compound, space group, system, theory, remark, result
cubic cadmium oxide, No. 225, biaxially strained by +1.5% in the (111) plane, DFT (PBEsol), doubtful, density of states within about 0.2 eV of the Fermi energy 0.046 states/eV per atom
L12 ScPd3, No. 221, -, r2SCAN meta-GGA, -, density of states within about 0.2 eV of the Fermi energy 0.538 states/eV per atom; mean Fermi speed 4.220 10⁵ m/s; direction-averaged Drude plasma frequency 4.914 eV; ρ × λ (directional average) 11.78 10⁻¹⁶ Ω m²
cubic Li2AgIn, No. 216, -, r2SCAN meta-GGA, -, density of states within about 0.2 eV of the Fermi energy 0.310 states/eV per atom; mean Fermi speed 10.83 10⁵ m/s
rhombohedral HfTaVC2, No. 160, -, r2SCAN meta-GGA, -, "density of states within about 0.2 eV of the Fermi energy 0.351 states/eV per atom; direction-averaged Drude plasma frequency 2.529 eV; ω_p (basal plane) 2.422 eV; ħω_p,c 2.732 eV; ρ × λ (directional average) 25.53 10⁻¹⁶ Ω m²; in-plane ρλ product 27.25 10⁻¹⁶ Ω m²"